First-principles data

Compound	Space group	Method	Result
Zn$_{5}$Mg$_{7}$Sr	Imm2	DFT (r2SCAN)	unscreened plasma energy of free electrons 5.00 eV; least unscreened plasma energy over polarisations 4.57 eV; lowest plasmon 11.41 eV; plasmonic quality −ε1/ε2 at 633 nm 1.2; sunlight absorbed by an opaque piece 21 %; daylight through a 10 nm film 19 %
Zr$_{5}$CS$_{5}$	C2/m	DFT (r2SCAN)	unscreened plasma energy of free electrons 3.90 eV; least unscreened plasma energy over polarisations 1.32 eV; lowest plasmon 19.97 eV; plasmonic quality −ε1/ε2 at 633 nm 0.18; sunlight absorbed by an opaque piece 46 %; daylight through a 10 nm film 42 %
FeMnN$_{2}$	I-42d	DFT (r2SCAN)	unscreened plasma energy of free electrons 1.88 eV; lowest plasmon 9.93 eV; sunlight absorbed by an opaque piece 54 %; daylight through a 10 nm film 32 %; width of hyperbolic range 0.00 eV; mean interband ε2 from 800 to 2500 nm 23
Au$_{6}$Ba$_{5}$	Cmmm	DFT (r2SCAN)	unscreened plasma energy of free electrons 3.16 eV; least unscreened plasma energy over polarisations 2.27 eV; lowest plasmon 7.06 eV; plasmonic quality −ε1/ε2 at 633 nm 0.41; sunlight absorbed by an opaque piece 50 %; daylight through a 10 nm film 49 %
Zn$_{3}$PdHf$_{2}$	P6/mmm	DFT (r2SCAN)	unscreened plasma energy of free electrons 4.04 eV; least unscreened plasma energy over polarisations 3.24 eV; lowest plasmon 14.24 eV; plasmonic quality −ε1/ε2 at 633 nm 0.10; sunlight absorbed by an opaque piece 41 %; daylight through a 10 nm film 27 %
UPTe	I4/mmm	DFT (r2SCAN)	unscreened plasma energy of free electrons 2.15 eV; lowest plasmon 17.36 eV; sunlight absorbed by an opaque piece 53 %; daylight through a 10 nm film 32 %; mean interband ε2 from 800 to 2500 nm 23
Bi$_{3}$PtSr	Pmn2$_{1}$	r²SCAN+rVV10	unscreened plasma energy of free electrons 3.55 eV; least unscreened plasma energy over polarisations 3.29 eV; lowest plasmon 11.51 eV; sunlight absorbed by an opaque piece 44 %; daylight through a 10 nm film 26 %; width of hyperbolic range 0.00 eV
CuPdRhFe	F-43m	DFT (r2SCAN)	unscreened plasma energy of free electrons 4.97 eV; lowest plasmon 7.94 eV; plasmonic quality −ε1/ε2 at 633 nm 0.05; sunlight absorbed by an opaque piece 36 %; daylight through a 10 nm film 13 %; mean interband ε2 from 800 to 2500 nm 36
SrAgGa2	Cmcm	DFT (r2SCAN)	unscreened plasma energy of free electrons 4.21 eV; least unscreened plasma energy over polarisations 3.96 eV; lowest plasmon 12.57 eV; plasmonic quality −ε1/ε2 at 633 nm 0.38; sunlight absorbed by an opaque piece 39 %; daylight through a 10 nm film 27 %
Hf2AuAl	P4/mmm	DFT (r2SCAN)	unscreened plasma energy of free electrons 4.71 eV; least unscreened plasma energy over polarisations 3.54 eV; lowest plasmon 14.68 eV; plasmonic quality −ε1/ε2 at 633 nm 0.14; sunlight absorbed by an opaque piece 40 %; daylight through a 10 nm film 26 %
SnZn$_{2}$Pd$_{4}$Ti	P4/mmm	DFT (r2SCAN)	unscreened plasma energy of free electrons 4.95 eV; least unscreened plasma energy over polarisations 4.86 eV; lowest plasmon 12.61 eV; plasmonic quality −ε1/ε2 at 633 nm 0.15; sunlight absorbed by an opaque piece 41 %; daylight through a 10 nm film 24 %
DyTc2	P63/mmc	DFT (r2SCAN)	unscreened plasma energy of free electrons 3.99 eV; least unscreened plasma energy over polarisations 3.85 eV; lowest plasmon 10.27 eV; plasmonic quality −ε1/ε2 at 633 nm 0.26; sunlight absorbed by an opaque piece 32 %; daylight through a 10 nm film 15 %
Mg6PtGa2	P-62m	DFT (r2SCAN)	unscreened plasma energy of free electrons 5.23 eV; least unscreened plasma energy over polarisations 5.12 eV; lowest plasmon 12.03 eV; plasmonic quality −ε1/ε2 at 633 nm 0.84; sunlight absorbed by an opaque piece 25 %; daylight through a 10 nm film 17 %
Y3Ir2AuIn3	P-62m	DFT (r2SCAN)	unscreened plasma energy of free electrons 3.98 eV; least unscreened plasma energy over polarisations 3.21 eV; lowest plasmon 12.48 eV; sunlight absorbed by an opaque piece 43 %; daylight through a 10 nm film 25 %; width of hyperbolic range 0.00 eV
Ga$_{2}$InAu$_{3}$	P2$_{1}$/m	DFT (r2SCAN)	unscreened plasma energy of free electrons 6.42 eV; least unscreened plasma energy over polarisations 5.51 eV; lowest plasmon 11.25 eV; plasmonic quality −ε1/ε2 at 633 nm 0.81; sunlight absorbed by an opaque piece 23 %; daylight through a 10 nm film 20 %
IrNi$_{5}$	Cmmm	DFT (r2SCAN)	unscreened plasma energy of free electrons 5.50 eV; least unscreened plasma energy over polarisations 4.99 eV; plasmonic quality −ε1/ε2 at 633 nm 0.55; sunlight absorbed by an opaque piece 27 %; daylight through a 10 nm film 16 %; width of hyperbolic range 0.00 eV